DFT results

Q: What does r2SCAN+rVV10 give for the reaction Ta-O + CH3OH → Ta-OCH3 + H-O of one molecule with one Ta-O bond in amorphous Ta2O5 (at one 1.97 Å bond picked for a low transition state and for a low product, with the attacked Ta bonded to 6 O, and the leaving O to 2 Ta at an angle of 171° to the bond, before the molecule comes) (remark: a learned potential made the glass)?
A: The Bader atomic charge Q of the attacked tantalum centre is 2.96 e and the net atomic charge of the leaving O from Bader analysis is -1.18 e.